DFT results

Task: estimate the ωB97M(2)//PBE0-D3(BJ) result for the gas-phase reaction Zr(OtBu)4 → Zr(OH)(OtBu)3 + Me2C=CH2 (remark: not checked against measurements).
Answer: enthalpy of reaction at 298 K 78.4 kJ/mol

Q: What does ωB97M(2)//PBE0-D3(BJ) give for the gas-phase reaction WO2Br → WOBr + O (remark: not checked against measurements)?
A: The enthalpy of reaction at 298 K is 693.7 kJ/mol.

Task: estimate the PBE0-D3(BJ) result for the gas-phase reaction InH2(NEtMe) → InH2(NHMe) + C2H4 (remark: not checked against measurements).
Answer: enthalpy of reaction at 298 K 91.9 kJ/mol and ΔS_rxn at 298 K and 1 bar 167 J/(mol K)

Task: estimate the ωB97M(2)//PBE0-D3(BJ) result for the gas-phase reaction LiEt → LiH + C2H4 (remark: not checked against measurements).
Answer: enthalpy of reaction at 298 K 83.1 kJ/mol

Task: estimate the CCSD(T)//PBE0-D3(BJ) result for the gas-phase reaction WF4 → WF3 + F.
Answer: enthalpy of reaction at 298 K 524.1 kJ/mol

Q: What does ωB97M(2)//PBE0-D3(BJ) give for the gas-phase reaction Al(N(CH3)2)2(Me-amd) → Al(CH3NCH2)(N(CH3)2)(Me-amd) + H (Me-amd: N,N'-dimethylacetamidinate) (remark: not checked against measurements)?
A: The enthalpy of reaction at 298 K is 371.0 kJ/mol.

Q: What does PBE0-D3(BJ) give for the gas-phase reaction Bi(NEt2)3 + NH3 → Bi(NH2)(NEt2)2 + HNEt2 (remark: not checked against measurements)?
A: The enthalpy of reaction at 298 K is 3.2 kJ/mol and the ΔS_rxn at 298 K and 1 bar is 50 J/(mol K).

Q: What does CCSD(T)//PBE0-D3(BJ) give for the gas-phase reaction Al(N(CH3)2)2(MeCp) → Al(N(CH3)2)(MeCp) + N(CH3)2 (remark: not checked against measurements)?
A: The enthalpy of reaction at 298 K is 356.6 kJ/mol.